ordered GaSe0.5S0.5 in P2/m, under uniaxial strain of -1% in the [010] direction
functional: DFT-PBEsol
longest Ga bond length in the first coordination shell: 2.523 Å
⟨ε_⊥⟩: 0.394 %

ordered Ga0.5Al0.5Bi in Pmm2, biaxial ε_∥ = -1.5%, (001) plane
functional: DFT-r2SCAN
longest Ga bond length in the first coordination shell: 2.739 Å
ε_zz (z normal to the (001) plane): 1.465 %

Y2Mn2Ga2B in C2/m, +1% biaxial strain in the (100) plane
functional: DFT-r2SCAN
longest Ga bond length in the first coordination shell: 2.584 Å
ε_zz (z normal to the (100) plane): -0.677 %

PbGaZn4Ag2Ba2 in C2, under uniaxial strain of -2.4% in the [010] direction
functional: DFT-r2SCAN
longest Ga bond length in the first coordination shell: 2.625 Å
⟨ε_⊥⟩: 0.857 %